Simulation summary

Calculations on a substitutional nitrogen impurity (N_O) in an amorphous oxide of In and Zn in the atomic ratio 1:2 (O site, d(O–In) = 2.11, 2.13, 2.26, 2.32 Å in the pristine structure) with HISS (remark: a learned potential made the glass; not checked against measurements, and a related check on crystals missed; one site in one model; includes a lasting rearrangement of the glass) yield a (1+/1-) defect level below the bottom of the conduction band of 1.02 eV and a (1+/1-) defect level above the top of the valence band of 1.92 eV.
With PBEsol on HSE06 geometries, we obtain for the model's only O atom bonded to two In and one Hf in the amorphous InGaZnO4 in a stack of amorphous HfO2 on amorphous InGaZnO4 (remark: atoms' shifts narrowly missed their lab check; one small model of the interface) an initial-state contribution to the O 1s binding-energy shift, measured from the mean line inside amorphous InGaZnO4 of -0.10 eV.
With LAK on r2SCAN geometries, we obtain for an O atom (bonded to 2 In, 1 Ga and 1 Zn; 2.69 Å from the defect) at interstitial H (charge -1; as H on metal; nearest metals Zn at 1.7 Å, In at 1.8 Å, In at 2.7 Å, Zn at 3.3 Å and In at 3.4 Å) in amorphous In-Ga-Zn-O (In:Ga:Zn = 1:3:6) (remark: such values missed their lab check; a learned potential made the glass; usually not the lowest form at this charge) a ¹⁷O C_Q of -1.33 MHz.
Calculations on the monoclinic polymorph of HfO2 (space group P21/c) (film constrained in plane to the (001) net of the polar phase, biaxially strained by 0%, in its own energetically favored orientation) with r²SCAN (remark: not checked against measurements) yield a pseudocubic short-axis length of 5.030 Å, a middle pseudocubic lattice parameter of 5.247 Å and a longest pseudocubic lattice constant of 5.276 Å.